anatase-phase TiO2 in which 1 Al and 1 Ta replace Ti atoms in a cell of 8 formula units, lowest arrangement found, stress-free, space group P-42m, the ideal anatase cell's axes a ≤ b; PBEsol on r2SCAN+rVV10 geometries (remark: not checked against measurements); mean Born effective charge of Ti along a: 6.52 e; mean Born effective charge of Ti along b: 6.52 e; mean Born effective charge of Ti along c: 5.34 e; mean Born effective charge of Al along a: 3.59 e; mean Born effective charge of Al along b: 3.59 e; mean Born effective charge of Al along c: 3.78 e
gas-phase reaction Hf(OMe)3(SH) → Hf(OMe)3 + SH; a collision-limit estimate on PBE0-D3(BJ) (remark: not checked against measurements); log10 of an upper bound on the high-pressure rate constant in s⁻¹ (200 °C): -24.1; log10 of an upper bound on the high-pressure rate constant in s⁻¹ (300 °C): -16.5; log10 of an upper bound on the high-pressure rate constant in s⁻¹ (400 °C): -11.2
V_O near the nitrided SiO2/polar-face 4H-SiC interface, 0.4 Å into the amorphous SiO2 from interface 1, the Si face, (0001), of 4H-SiC against nitrided SiO2, total charge 0, reaction: Si-Si + H2O → Si-OH + H-Si; HISS (remark: one path at one site in one model; may include a change elsewhere in the stack; not checked against measurements); forward barrier: 1.07 eV; reverse barrier: 2.08 eV; reaction energy (final less initial state): -1.02 eV
bixbyite indium sesquioxide (space group Ia-3, #206), Al-on-In substitution (AlIn), in its lowest form at each charge; DD-r2SCAN (remark: its two charges lie on unlike sites or axes; not checked against measurements); transition level above valence band (+1/0): 0.83 eV; pressure coefficient of the transition level's height above the valence band (+1/0): -14 meV/GPa; pressure coefficient of the transition level's depth below the conduction band (+1/0): 50 meV/GPa
first intermediate in the aqueous cleavage of the Zn-O bond of Zn(OH)(H2O)2-OGa(OH)2(H2O) (a cluster model of an oxide of In, Ga, Zn or Sn, such as IGZO or ITO) by oxalic acid, 3 further explicit waters, etchant at 1 mol/L, a path on which the metal first binds the new group; at this point: with the bond whole and a new group other than water on the metal; ωB97M-V/SMD//B3LYP-D4; Zn-O Wiberg bond order (bond to the leaving group): 0.12; intrinsic atomic orbital charge on the central Zn: 1.56 e; intrinsic atomic orbital charge on the leaving O: -0.94 e
bare Ge(100), with buckled dimers (p(2×2)), Cl atom (bonded to Ge of the surface) of reacted SiH2Cl2 (split into ClH2Si (on Ge) and Cl (on Ge)), coverage 0.78 per nm²; r2SCAN+rVV10 (remark: other products may be lower); bond length Cl-Ge (to the surface): 2.20 Å; height above the adsorbate-free surface's top heavy atom: 1.6 Å
amorphous In-Ga-Zn-O (In:Ga:Zn = 4:1:1), In atom (bonded to 6 O; 2.11 Å from the defect) at an O vacancy (charge +2; the missing O was bonded to 3 In and 1 Ga; nearest metals Ga at 1.6 Å, In at 2.1 Å, In at 2.5 Å, In at 2.8 Å and In at 3.3 Å); HSE06 on r2SCAN geometries (remark: such values missed their lab check, which had only other elements; a learned potential made the glass); quadrupole coupling C_Q of ¹¹⁵In: -119 MHz
one NO molecule on free-standing monolayer h-BN with a six-atom hole (one ring) whose 6 rim atoms each carry one H; RPBE-D3(0) on r2SCAN+rVV10 geometries (remark: r2SCAN+rVV10 missed its lab check on the few such cases measured; bonds of the sheet break open; the molecule pulls one of the sheet's atoms from its place; one such state, which may not be the lowest); energy relative to the free gas (dissociated and chemisorbed): -1.26 eV